Calculated properties

Calculations on thermal ALD of ScSi on Sc/Si-terminated ScSi(010) (axes c < a < b) from Sc(N(CH3)2)3, then SiCl4, then H2 (doses: 10 Pa for 2 s then 100 Pa for 10 s then 100 Pa for 10 s, with 5 s purges) with a mean-field microkinetic model on rev-vdW-DF2 (worse than guessing on published processes) (remark: this model missed its lab check; the model has no silicide that is richer in Si; growth from the precursor alone may be false; the model has no sink for the precursor's carbon, so any that stays limits growth; some by-products' volatility is assumed; saturation is unsure, as dense layers rebuild the surface; no growth of ScSi, with solid ScN favoured; that may be false, as this functional puts deposition too far uphill) yield a net Sc atom uptake per ALD cycle at 300 °C of 0.0056 atoms/nm².